RPBE at r2SCAN's lattice gives C on Al's site next to Si on Al's site in α-Al2O3 in R-3c (charge 0, C3 symmetry) a ⟨d(C–O)⟩ over 3 O neighbors of the defect C of 1.507 Å and a ⟨d(Si–O)⟩ over 3 O neighbors of the defect Si of 1.763 Å.